At the HSE06 ΔSCF on r2SCAN+rVV10 geometries level, a C atom (bonded to O and 2 C) of intact adsorbed acetylacetone (enol) on clean (-111)-oriented monoclinic HfO2 surface (coverage 0.76 per nm²) (remark: not checked against measurements; at best metastable, as a reacted form is lower) shows a C 1s core-electron binding energy shift (ΔCEBE) relative to C attached to O and 2 C in gas-phase 2,4-pentanedione, with bond lengths to heavy atoms of 1.31, 1.38 and 1.49 Å of -0.98 eV. At the r2SCAN ΔSCF on r2SCAN+rVV10 geometries level, a C atom (in C9H17HfN2; bonded to 3 H and N; one of 4 alike) of the adsorbed product of the step O-H* + HfCp(NMe2)3 → O-Hf(C5H5)(NMe2)2* + HNMe2 on (101) surface of α-cristobalite SiO2 with a single-silanol density of 4.9 nm⁻² (coverage 0.61 per nm²) (remark: not checked against measurements; the product may have lower forms) shows a C 1s core-level shift relative to C bonded to 3 H and one N in gas-phase CpHf(NMe2)3 of 0.36 eV, an initial-state contribution to the C 1s core-level shift relative to C bonded to 3 H and N in gas-phase HfCp(NMe2)3 of 0.75 eV and a final-state contribution to the C 1s core-level shift relative to C bonded to 3 H and N in gas-phase HfCp(NMe2)3 of -0.39 eV. According to HSE06 ΔSCF on r2SCAN+rVV10 geometries, a C atom (in C3H12HfN3; bonded to 2 H, N and C) of the adsorbed product of the step N-Hf(NH2)(NEtMe)2* + NH3 → N-Hf(NH2)2(NEtMe)* + HNEtMe (earlier: Hf(NEtMe)4 binds at N-H and loses NEtMe as HNEtMe, then NH3 replaces the grafted group's NEtMe with NH2, releasing HNEtMe) on β-Si3N4(0001) surface with 6.0 NH2 and 6.0 NH groups per nm² (coverage 0.67 per nm²) (remark: not checked against measurements; the product may have lower forms) has a ΔBE(C 1s) vs. gas-phase TEMAHf (reference C bonded to 2 H, N and C) of -1.39 eV. At the RPBE ΔSCF on r2SCAN+rVV10 geometries level, a C atom (in C4F5; bonded to F and 2 C, and to Ir of the surface; one of 2 alike) of reacted hexafluorobutadiene (split into F (on Ir) and C4F5 (on Ir and O)) on Ir(111), with a quarter layer of O in fcc hollows (2×2) (coverage 0.98 per nm²) (remark: not checked against measurements; other products may be lower) shows a core-level C 1s binding-energy shift (relative to C bonded to 2 C and F in gaseous C4F6, after adding the adsorbate-free surface's work function) of -2.76 eV. At the r2SCAN ΔSCF on r2SCAN+rVV10 geometries level, a C atom (in C7H10Ru; bonded to 2 H and 2 C) of the adsorbed product of the step Si-H* + Ru(EtCp)(dmpd) → Si-Ru(EtCp)* + Hdmpd (dmpd = 2,4-dimethylpentadienyl) on Si(100)-(2×1) with the dangling bond of every dimer atom saturated by one H (coverage 0.85 per nm²) (remark: not checked against measurements; the product may have lower forms) shows a core-level C 1s binding-energy shift (relative to C bonded to 2 H and 2 C in gaseous Ru(EtCp)(dmpd)) of -0.29 eV, an initial-state part of the C 1s shift (relative to C bonded to 2 H and 2 C in gaseous Ru(EtCp)(dmpd)) of 0.96 eV and a final-state (screening) part of the C 1s shift (relative to C bonded to 2 H and 2 C in gaseous Ru(EtCp)(dmpd)) of -1.25 eV. At the PBEsol ΔSCF on r2SCAN+rVV10 geometries level, a C atom (in C3H9Si; bonded to 3 H and Si) of the adsorbed product of the step SiHMe3 → SiMe3* + H* on Mo(110) (clean surface) (coverage 0.89 per nm²) (remark: not checked against measurements; the product may have lower forms) shows a core-level C 1s binding-energy shift (relative to C bonded to 3 H and Si in gaseous SiHMe3, after adding the adsorbate-free surface's work function) of -1.40 eV. According to r2SCAN ΔSCF, the complex formed by O substituting for N and C substituting for N in zinc-blende BN (charge 0, atom: C with 4 B at 1.52 to 1.57 Å, part of the defect) (remark: such values missed their lab check) has a C 1s core-level shift with respect to C_N in the -1 charge state of 0.89 eV, an initial-state term of ΔE_B(C 1s) (reference: C on the N site, defect charge -1) of 0.87 eV and a final-state screening term in ΔE_B(C 1s) relative to C_N(q = -1) of 0.02 eV. According to HSE06 ΔSCF on r2SCAN+rVV10 geometries, a C atom (in C2H5; bonded to 2 H and C, and to Ga of the surface) of reacted GaEt3 (split into C4H10Ga (on O) and C2H5 (on Ga)) on bare amorphous InGaZnO4 (coverage 0.86 per nm²) (remark: not checked against measurements; one small patch, and a learned potential made the glass; other products may be lower) has a core-level C 1s binding-energy shift (relative to C bonded to 2 H, C and Ga in gaseous GaEt3) of -0.05 eV. At the r2SCAN ΔSCF on r2SCAN+rVV10 geometries level, a C atom (bonded to 3 H and Hf; one of 2 alike) of intact adsorbed HfCp2Me2 on Ru(0001) (clean surface) (coverage 0.99 per nm²) (remark: not checked against measurements; at best metastable, as a reacted form is lower; the hole is probably overscreened in this small cell; a charge-transfer final state, so the main line may lie higher) shows a core-level C 1s binding-energy shift (relative to C bonded to 3 H and Hf in gaseous HfCp2Me2, after adding the adsorbate-free surface's work function) of 0.23 eV and a final-state (screening) part of the C 1s shift (relative to C bonded to 3 H and Hf in gaseous HfCp2Me2, after adding the adsorbate-free surface's work function) of -1.31 eV. According to r2SCAN ΔSCF on r2SCAN+rVV10 geometries, a C atom (bonded to 2 H, C and S) of intact adsorbed BuSH on bare NiAl (110) substrate (coverage 1.08 per nm²) (remark: not checked against measurements) has a core-level C 1s binding-energy shift (relative to C bonded to 2 H, C and S in gaseous BuSH, after adding the adsorbate-free surface's work function) of -1.21 eV, an initial-state part of the C 1s shift (relative to C bonded to 2 H, C and S in gaseous BuSH, after adding the adsorbate-free surface's work function) of 1.24 eV and a final-state (screening) part of the C 1s shift (relative to C bonded to 2 H, C and S in gaseous BuSH, after adding the adsorbate-free surface's work function) of -2.45 eV. At the PBEsol ΔSCF on r2SCAN+rVV10 geometries level, a C atom (bonded to 2 N, and to Si of the surface) of intact adsorbed 1,3-dimethylimidazol-2-ylidene on Si0.5Ge0.5(100)-(2×1):H with one H per dimer atom (coverage 0.82 per nm²) (remark: not checked against measurements; one random arrangement of the alloy; at best metastable, as a reacted form is lower; a bond of the surface opens; less sure, as electrons probably drifted into a level that the hole pulls down) shows a core-level C 1s binding-energy shift (relative to C bonded to 2 N in gaseous IMe) of 1.54 eV. At the HSE06 ΔSCF on r2SCAN+rVV10 geometries level, a C atom (in C9H17N2Zr; bonded to H, 2 C and Zr; one of 5 alike) of the adsorbed product of the step O-H* + ZrCp(NMe2)3 → O-Zr(C5H5)(NMe2)2* + HNMe2 on hydroxylated hexagonal La2O3(0001), with 10.0 OH per nm² (coverage 0.83 per nm²) (remark: not checked against measurements; one of several forms of this termination; the surface is metastable, as it has a lower form; the product may have lower forms; a little less sure, as it converged slowly) shows a core-level C 1s binding-energy shift (relative to C bonded to H, 2 C and Zr in gaseous ZrCp(NMe2)3) of -1.42 eV. At the PBEsol ΔSCF on r2SCAN+rVV10 geometries level, a C atom (bonded to H, O and C, and to Ti of the surface) of intact adsorbed MeCHO on bare TiN (100) substrate (coverage 0.86 per nm²) (remark: not checked against measurements) shows a core-level C 1s binding-energy shift (relative to C bonded to H, O and C in gaseous MeCHO, after adding the adsorbate-free surface's work function) of -6.52 eV. At the PBEsol ΔSCF on HSE06 geometries level, a C atom (bonded to 1 C at 1.47 Å and 3 Si at 1.79 to 1.82 Å; bonded to the added C; 7.3 Å into the 4H-SiC from the interface) at interstitial C (charge -2; 6.5 Å into the 4H-SiC from the interface) in a stack of SiO2 on 4H-SiC(11-20) (remark: atoms' shifts narrowly missed their lab check; one small model of the interface) shows a C 1s BE shift (reference: mean peak position inside defect-free 4H-SiC) of -1.55 eV, an initial-state term of the C 1s XPS chemical shift, measured from the mean peak position within the 4H-SiC of the defect-free model of -1.55 eV and a final-state shift ΔE_final(C 1s) vs. the mean line inside defect-free 4H-SiC of 0.00 eV. According to r2SCAN ΔSCF on r2SCAN+rVV10 geometries, a C atom (bonded to O and Mo; one of 6 alike) of intact adsorbed Mo(CO)6 on hydroxylated m-ZrO2(-111) at a bridging OH coverage of 4.5 nm⁻² (coverage 0.75 per nm²) (remark: not checked against measurements; less sure, as electrons probably drifted into a level that the hole pulls down) has a core-level C 1s binding-energy shift (relative to C bonded to O and Mo in gaseous hexacarbonylmolybdenum) of -0.61 eV and a final-state (screening) part of the C 1s shift (relative to C bonded to O and Mo in gaseous hexacarbonylmolybdenum) of -0.91 eV. At the PBEsol ΔSCF on r2SCAN+rVV10 geometries level, a C atom (in C5H16NSi, which has no bond to the surface; bonded to 3 H and N; one of 2 alike) of reacted SiMe3(NMe2) (turned into C5H16NSi (with H from the slab, with no bond to the surface)) on hydroxylated anatase TiO2(001) surface (4.7 terminal OH/nm²) (coverage 0.78 per nm²) (remark: not checked against measurements; the real surface's full reconstruction is left out; other products may be lower) shows a C 1s core-level shift relative to C bonded to 3 H and one N in gas-phase SiMe3(NMe2) of 0.87 eV. At the HSE06 ΔSCF on r2SCAN+rVV10 geometries level, a C atom (in C8H11O2Si; bonded to 2 C and Si) of the adsorbed product of the step O-H* + SiPh(OMe)3 → O-SiPh(OMe)2* + MeOH on hydroxylated α-Al2O3(0001) surface with 15.3 bridging OH groups per nm² (coverage 0.73 per nm²) (remark: not checked against measurements; the product may have lower forms) shows a core-level C 1s binding-energy shift (relative to C bonded to 2 C and Si in gaseous SiPh(OMe)3) of -0.81 eV. At the r2SCAN ΔSCF on r2SCAN+rVV10 geometries level, a C atom (in CH3Al; bonded to 3 H and Al) of reacted AlMe2Cl (split into CH3Al (on Co), CH3 (on Co) and Cl (on Co)) on Co(0001) (clean surface) (coverage 1.19 per nm²) (remark: not checked against measurements; other products may be lower; the hole is probably overscreened in this small cell) shows a ΔBE(C 1s) vs. C bonded to 3 H and Al in AlMe2Cl(g) (adsorbate-free surface work function added) of -1.27 eV and a final-state (screening) part of the C 1s shift (relative to C bonded to 3 H and Al in gaseous AlMe2Cl, after adding the adsorbate-free surface's work function) of -2.03 eV. According to r2SCAN ΔSCF on r2SCAN+rVV10 geometries, a C atom (bonded to O and Mo, and to 2 Ru and Al of the surface; one of 2 alike) of intact adsorbed Mo(CO)6 on bare RuAl(110) (coverage 1.00 per nm²) (remark: not checked against measurements; at best metastable, as a reacted form is lower) has a chemical shift ΔE_b of the C 1s photoelectron line after adding the work function of the surface without adsorbates, taking C attached to O and Mo in gas-phase Mo hexacarbonyl as zero of -3.44 eV, an initial-state part of the C 1s shift (relative to C bonded to O and Mo in gaseous hexacarbonylmolybdenum, after adding the adsorbate-free surface's work function) of -0.31 eV and a final-state (screening) part of the C 1s shift (relative to C bonded to O and Mo in gaseous hexacarbonylmolybdenum, after adding the adsorbate-free surface's work function) of -3.13 eV. At the PBEsol ΔSCF on r2SCAN+rVV10 geometries level, a C atom (bonded to 3 H and N) of intact adsorbed MeNHNH2 on Cu(111) (clean surface) (coverage 1.14 per nm²) (remark: not checked against measurements; the hole is probably overscreened in this small cell) shows a core-level C 1s binding-energy shift (relative to C bonded to 3 H and N in gaseous MeNHNH2, after adding the adsorbate-free surface's work function) of -0.22 eV. According to HSE06 ΔSCF on r2SCAN+rVV10 geometries, a C atom (bonded to H and 2 C; one of 5 alike) of intact adsorbed aniline on bare GaN (10-10) substrate (coverage 1.01 per nm²) (remark: not checked against measurements) has a core-level C 1s binding-energy shift (relative to C bonded to H and 2 C in gaseous aniline, 1.39 and 1.40 Å from its heavy neighbours) of 0.39 eV.